aqueous-phase scission of the silicon–oxygen bond in Si(OH)3-OSiH3 (a molecular model for SiO2) by HF, associative attack at 1 molar etchant, with 3 more water molecules included explicitly by ωB97M-V/C-PCM//B3LYP-D4 (remark: this method missed its lab check; in ωB97M-V/SMD it lies below a neighboring minimum, so is no barrier from that side) => Gibbs energy of the second transition state relative to the separated reactants (H transfer, 25 °C) 42.4 kJ/mol, Gibbs energy of the third transition state relative to the separated reactants (Si-O breaks, 25 °C) 36.7 kJ/mol
the aqueous cleavage of the Si-N bond of Si(OPO(OH)2)(OH)2-NHSiH3 (a cluster model of nitride in phosphoric acid) by water (helped by H3PO4), 3 further explicit waters, etchant at 1 mol/L, associative path by ωB97M-V/SMD//B3LYP-D4 (remark: this method missed its lab check; in ωB97M-V/SMD it lies below a neighboring minimum, so is no barrier from that side) => Gibbs energy of the second transition state relative to the separated reactants (H transfer, 25 °C) -5.4 kJ/mol
aqueous Si-O bond rupture in the Si(NHSiH3)(OSiH3)(OH)-OSiH3 cluster model of Si oxynitride with HF2⁻ as the etching species, associative attack at 1 molar etchant, with 3 more water molecules included explicitly by LC-ωPBE-D3(BJ)/SMD//B3LYP-D4 (remark: this method missed its lab check; in ωB97M-V/SMD it lies below a neighboring minimum, so is no barrier from that side; the vibrations don't confirm a saddle) => Gibbs energy of the second transition state relative to the separated reactants (H transfer, 25 °C) 36.8 kJ/mol
aqueous-phase reaction of SiH2(OH)–OSiH3 (HSQ cluster model) with HF plus H3O⁺ that breaks the Si–O bond, 1 M pre-complexed etchant, +3 explicit H2O, associative route by LC-ωPBE-D3(BJ)/SMD//B3LYP-D4 (remark: this method missed its lab check; in ωB97M-V/SMD it lies below a neighboring minimum, so is no barrier from that side) => Gibbs energy of the second transition state relative to the separated reactants (H transfer, 25 °C) 38.6 kJ/mol, Gibbs energy of the third transition state relative to the separated reactants (H transfer, 25 °C) 44.6 kJ/mol, Gibbs energy of the fourth transition state relative to the separated reactants (Si-O breaks, 25 °C) 29.8 kJ/mol
aqueous cleavage of the B-O bond of B(OH)2-OPO(OH)2 (a cluster model of borophosphosilicate glass) by water, model with 3 extra explicit waters, reacting associatively in pure water by ωB97M-V/C-PCM//B3LYP-D4 (remark: this method missed its lab check; in ωB97M-V/SMD it lies below a neighboring minimum, so is no barrier from that side) => Gibbs energy of the second transition state relative to the separated reactants (H transfer, 25 °C) 5.5 kJ/mol
attack by HF(aq) on the SiON model cluster Si(OSiH3)2(OH)-NHSiH3 with rupture of the Si–N bond, associative attack at 1 molar etchant, with 3 more water molecules included explicitly by ωB97M-V/C-PCM//B3LYP-D4 (remark: this method missed its lab check; in ωB97M-V/SMD it lies below a neighboring minimum, so is no barrier from that side) => Gibbs energy of the second transition state relative to the separated reactants (H transfer, 25 °C) 51.7 kJ/mol
Si-Si bond cleavage in SiH2(OH)-SiH(SiH3)2 (a cluster model of silicon) by F⁻ in aqueous solution, associative attack at 1 molar etchant, with 3 more water molecules included explicitly by LC-ωPBE-D3(BJ)/SMD//B3LYP-D4 (remark: this method missed its lab check; in ωB97M-V/SMD it lies below a neighboring minimum, so is no barrier from that side) => Gibbs energy of the second transition state relative to the separated reactants (Si-Si breaks, 25 °C) 57.1 kJ/mol
the aqueous cleavage of the Ti-N bond of Ti(NH2)3-NHTi(NH2)3 (a cluster model of a nitrogen-rich nitride of Ti) by F⁻, 3 further explicit waters, etchant at 1 mol/L, a path on which the metal first binds the new group by r2SCAN-D4/SMD//B3LYP-D4 (remark: this method missed its lab check; no saddle was found, so a constrained structure stands in for it; includes the metal's uptake of water; the metal may hold too few waters; forms with a further bridge, which can be much lower, were left out) => Gibbs energy of the second transition state relative to the separated reactants (Ti-N breaks, 25 °C) -273.7 kJ/mol
the aqueous cleavage of the Si-Ge bond of Si(SiH3)2(OH)-GeH3 (a cluster model of SiGe) by HF2⁻, 3 further explicit waters, etchant at 1 mol/L, associative path by PBE0-D3(BJ)/SMD//B3LYP-D4 (remark: this method missed its lab check; no saddle was found, so a constrained structure stands in for it) => Gibbs energy of the second transition state relative to the separated reactants (Si-Ge breaks, 25 °C) 72.2 kJ/mol
the aqueous cleavage of the Si-O bond of Si(OH)-O at a bridgehead of the cage Si(OSiH2O)3SiH (a cluster model of SiO2) by HF, 3 further explicit waters, etchant at 1 mol/L, associative path by ωB97M-V/C-PCM//B3LYP-D4 (remark: this method missed its lab check; in ωB97M-V/SMD it lies below a neighboring minimum, so is no barrier from that side) => Gibbs energy of the second transition state relative to the separated reactants (Si-O breaks and H transfer, 25 °C) 49.4 kJ/mol
cleavage of the Si–O bond in Si(CH3)3-OSiH3, a molecular model of low-k organosilicate glass, by the HF2⁻ ion in water, associative attack at 1 molar etchant, with 3 more water molecules included explicitly by DLPNO-CCSD(T)/CBS//B3LYP-D4 plus ωB97M-V/SMD solvation (remark: this method missed its lab check; in ωB97M-V/SMD it lies below a neighboring minimum, so is no barrier from that side) => Gibbs energy of the second transition state relative to the separated reactants (Si-O breaks and H transfer, 25 °C) 76.3 kJ/mol
aqueous cleavage of the Si-N bond of Si(OH)3-N(SiH3)2 (a cluster model of silicon nitride) by water (helped by NH4⁺), associative attack at 1 molar etchant, with 3 more water molecules included explicitly by ωB97M-V/C-PCM//B3LYP-D4 (remark: this method missed its lab check; in ωB97M-V/SMD it lies below a neighboring minimum, so is no barrier from that side) => Gibbs energy of the second transition state relative to the separated reactants (Si-N breaks and 2 H transfers, 25 °C) 92.7 kJ/mol
aqueous Si–H oxidation of SiHF2-H with HO2⁻ as the oxidizing agent, microsolvated by 3 additional H2O, c(etchant) = 1 mol/L, oxidation in multiple steps by r2SCAN-D4/SMD//B3LYP-D4 (remark: this method missed its lab check; in ωB97M-V/SMD it lies below a neighboring minimum, so is no barrier from that side) => Gibbs energy of the second transition state relative to the separated reactants (2 H transfers, 25 °C) -9.2 kJ/mol
F⁻ attack on a GeH(SiH3)F-SiH3 cluster representing SiGe with Ge–Si bond rupture in aqueous medium, associative attack at 1 molar etchant, with 3 more water molecules included explicitly by r2SCAN-D4/SMD//B3LYP-D4 (remark: this method missed its lab check; no saddle was found, so a constrained structure stands in for it) => Gibbs energy of the second transition state relative to the separated reactants (Ge-O forms and Ge-Si breaks, 25 °C) 141.9 kJ/mol
aqueous cleavage of the Si-O bond of Si(SiH3)3-OH (a cluster model of silicon) by HF2⁻, associative attack at 1 molar etchant, with 3 more water molecules included explicitly by LC-ωPBE-D3(BJ)/SMD//B3LYP-D4 (remark: this method missed its lab check; in ωB97M-V/SMD it lies below a neighboring minimum, so is no barrier from that side) => Gibbs energy of the second transition state relative to the separated reactants (Si-O breaks and H transfer, 25 °C) 39.1 kJ/mol
the aqueous cleavage of the Si-N bond of Si(NH2)(OH)2-N(SiH3)2 (a cluster model of silicon nitride) by HF, 3 further explicit waters, etchant at 1 mol/L, associative path by ωB97M-V/C-PCM//B3LYP-D4 (remark: this method missed its lab check; in ωB97M-V/SMD it lies below a neighboring minimum, so is no barrier from that side) => Gibbs energy of the second transition state relative to the separated reactants (H transfer, 25 °C) 40.1 kJ/mol, Gibbs energy of the third transition state relative to the separated reactants (2 H transfers, 25 °C) 43.5 kJ/mol
the aqueous cleavage of the Si-Ge bond of SiH(GeH3)2-GeH3 (a cluster model of SiGe) by OH⁻, 3 further explicit waters, etchant at 1 mol/L, associative path by ωB97M-V/SMD//B3LYP-D4 (remark: this method missed its lab check; no saddle was found, so a constrained structure stands in for it) => Gibbs energy of the second transition state relative to the separated reactants (Si-Ge breaks, 25 °C) 37.7 kJ/mol
the aqueous cleavage of the Si-Si bond of SiH(OSiH3)2-SiH3 (a cluster model of silicon's native oxide) by F⁻, 3 further explicit waters, etchant at 1 mol/L, associative path by r2SCAN-D4/SMD//B3LYP-D4 (remark: this method missed its lab check; no saddle was found, so a constrained structure stands in for it) => Gibbs energy of the second transition state relative to the separated reactants (Si-Si breaks, 25 °C) 55.6 kJ/mol
the aqueous cleavage of the Si-O bond of Si(CH3)2(OH)-OSiH3 (a cluster model of a low-k organosilicate) by HF, 3 further explicit waters, etchant at 1 mol/L, associative path by DLPNO-CCSD(T)/CBS//B3LYP-D4 plus ωB97M-V/SMD solvation (remark: this method missed its lab check; in ωB97M-V/SMD it lies below a neighboring minimum, so is no barrier from that side) => Gibbs energy of the second transition state relative to the separated reactants (H transfer, 25 °C) 78.7 kJ/mol, Gibbs energy of the third transition state relative to the separated reactants (Si-O breaks and H transfer, 25 °C) 78.6 kJ/mol
F⁻ attack on a Si(GeH3)3-GeH3 cluster representing SiGe with Si–Ge bond rupture in aqueous medium, associative attack at 1 molar etchant, with 3 more water molecules included explicitly by ωB97M-V/SMD//B3LYP-D4 (remark: this method missed its lab check; no saddle was found, so a constrained structure stands in for it) => Gibbs energy of the second transition state relative to the separated reactants (Si-Ge breaks, 25 °C) 91.0 kJ/mol
Ge–Si oxidation reaction between HO2⁻ and the Ge(SiH3)(OH)2–SiH3 molecular cluster model of SiGe in aqueous solution, 1 mol L⁻¹ etchant, stepwise oxidation mechanism, no extra explicit waters by LC-ωPBE-D3(BJ)/SMD//B3LYP-D4 (remark: this method missed its lab check; no saddle was found, so a constrained structure stands in for it; with so few waters the separated reactants lie too high, so the etchant seems too reactive) => Gibbs energy of the second transition state relative to the separated reactants (Ge-Si breaks, 25 °C) -0.5 kJ/mol
neutral Ga–As bond hydrolysis in Ga(OH)2(H2O)–AsH2 (GaAs cluster model) in water, hydrolysis in pure H₂O, 2 explicit waters in addition to the reactants by PBE0-D3(BJ)/SMD//B3LYP-D4 (remark: this method missed its lab check; in ωB97M-V/SMD it lies below a neighboring minimum, so is no barrier from that side; includes the metal's uptake of water; the metal may hold too few waters) => Gibbs energy of the second transition state relative to the separated reactants (Ga-As breaks, 25 °C) 31.1 kJ/mol
the aqueous cleavage of the Si-N bond of SiCl(OH)2-NHSiH3 (a cluster model of nitride with leftover Cl) by water, 3 further explicit waters, in pure water, associative path by r2SCAN-D4/SMD//B3LYP-D4 (remark: this method missed its lab check; in ωB97M-V/SMD it lies below a neighboring minimum, so is no barrier from that side) => Gibbs energy of the second transition state relative to the separated reactants (H transfer, 25 °C) 39.7 kJ/mol, Gibbs energy of the third transition state relative to the separated reactants (H transfer, 25 °C) 42.2 kJ/mol
Nb–N bond scission in NbO(OH)2-NHNbO(OH)2 (oxidized Nb nitride surface cluster) by aqueous H2O2 with retention of the O–O bond, 3 additional explicit waters, etchant concentration 1 mol/L, via initial coordination of the entering group to the metal by PBE0-D3(BJ)/SMD//B3LYP-D4 (remark: this method missed its lab check; in ωB97M-V/SMD it lies below a neighboring minimum, so is no barrier from that side; includes the metal's uptake of water; the metal may hold too few waters; forms with a further bridge, which can be much lower, were left out) => Gibbs energy of the second transition state relative to the separated reactants (H transfer, 25 °C) -39.0 kJ/mol